Crystal  Case  Method  Remark  Result
near-interface Ge dangling bond (back bonds: 2 Ge, 1 O) in HfO2 on Ge(001)  0.4 Å into the Ge from interface 2, the lower (001) face of Ge against HfO2, total charge 0, reaction: among the atoms of Ge-H + HF, a step that breaks Ge-H, O-Hf, Hf-O, O-H and Hf-F and forms Ge-F, Hf-O and H-H  r²SCAN  one path at one site in one model; an end point may not be fully relaxed; may include a change elsewhere in the stack; the path dips below its start; not checked against measurements  energy difference between final and initial states, E_f − Ei 1.10 eV
previously adsorbate-free (110) face of GaAs loaded with 8.9 HBr per square nanometer  periodic surface cell, 1.35 nm² in area  rev-vdW-DF2//r2SCAN+rVV10  a rebuilt layer, which a real surface needn't reach; r2SCAN+rVV10 missed its lab check on level shifts  ΔE_vac vs. the unmodified surface (referenced to the potential deep in the slab) 0.30 eV
gaseous HfF4(NMe3)  name: tetrafluoro(trimethylamine)hafnium  binary-encounter-Bethe (BEB) theory on G0W0 levels//ωB97X-D3(BJ)  not checked against measurements  maximum total EI cross section 18.7 Å²; electron energy at the ionization cross section maximum 96 eV
(0001) face of wurtzite-structure ZnO after hydroxylation, carrying 5.6 OH bridges per nm²  surface O atom (bonded to H and 2 Zn; donating an H bond to O; 0.2 Å above the adsorbate-free surface's top heavy atom) beside intact adsorbed H2S, coverage = 0.92/nm2  r2SCAN+rVV10  the slab has an unscreened polarization field; at best metastable, as a reacted form is lower; a bond of the surface opens  O–H bond length 0.98 Å; d_min(O–Zn) 1.99 Å; longest O-Zn bond distance 2.09 Å; H···O distance as donor D in D–H···O 1.84 Å